First-principles data

Formula, Symmetry, Case, Theory, Result
WMo2S3Se3, #8, "two-dimensional crystal, 1 ML", PBE+D3(BJ), average nearest-neighbor distance 2.445 angstrom; vertical distance between the top and bottom atoms 3.430 angstrom; cell parameter a 3.216 angstrom; cell length b 16.70 angstrom
MoSTe, #164, "two-dimensional crystal, number of layers: 2", PBE+D3(BJ), average nearest-neighbor distance 2.516 angstrom; vertical distance between the top and bottom atoms 10.06 angstrom; mean interlayer spacing ⟨d⟩ 6.813 angstrom
Ni2TlS2, I4/mmm, "(101) surface, 3.6 Å film", r2SCAN meta-GGA, average nearest-neighbor distance 2.324 angstrom; slab thickness between the outermost nuclei 2.443 angstrom; smallest interatomic separation 2.090 angstrom
beta-YPS, -, "(110) facet, film 16.1 angstroms in thickness", DFT (PBEsol), average nearest-neighbor distance 1.746 angstrom; slab thickness between the outermost nuclei 15.03 angstrom; smallest interatomic separation 1.628 angstrom
Ru2GeSi, #4, "(100) facet, film 9.6 angstroms in thickness", DFT (PBE), average nearest-neighbor distance 2.450 angstrom; slab thickness between the outermost nuclei 8.158 angstrom; smallest interatomic separation 2.392 angstrom
Nb2W5, #12, "(001) facet, film 15.7 angstroms in thickness", DFT (PBEsol), average nearest-neighbor distance 2.683 angstrom; slab thickness between the outermost nuclei 14.50 angstrom; smallest interatomic separation 2.516 angstrom
PdNiGeSi, -, "(010)-oriented film, slab thickness of about 12 Å, indexed in the ordered cell, Ge atoms nearest the surface replaced with Pt", DFT (PBE), average nearest-neighbor distance 2.371 angstrom; vertical distance between the top and bottom atoms 10.34 angstrom; first-neighbor distance from a substitutional site to the film's host atoms 2.425 angstrom
Bi2GaSbS6, -, two-dimensional crystal, DFT (PBEsol), average nearest-neighbor distance 2.569 angstrom; vertical distance between the top and bottom atoms 6.567 angstrom; cell parameter a 3.789 angstrom; cell length b 6.808 angstrom; average distance from Sb to its 3 nearest neighbors 2.597 angstrom